4H-SiC in P6_3mc, H interstitial defect adjacent to a P substitutional on C, 4H polytype, charge +1, spin 1/2, on the hexagonal site of C, about Cs symmetry, nucleus: Si with 3 C at 1.85 to 1.86 Å, 1 H at 1.95 Å and 1 P at 2.16 Å, 1.95 Å from the atom with the most spin by HSE06 (remark: this charge is never the stable one; the isotropic part lacks core polarization) -> ²⁹Si Fermi contact term -62.7 MHz, anisotropic ²⁹Si hyperfine constant b (A∥ = a + 2b) -4.13 MHz
c-Si, native Si interstitial adjacent to substitutional Ge, charge +1, spin 1/2, about Cs symmetry, nucleus: Si with 6 Si at 2.41 to 2.53 Å, part of the defect and with the most spin by PBEsol on HSE06 geometries (remark: this charge is never the stable one; the isotropic part lacks core polarization) -> ²⁹Si Fermi contact term -50.9 MHz, anisotropic ²⁹Si hyperfine constant b (A∥ = a + 2b) -19.5 MHz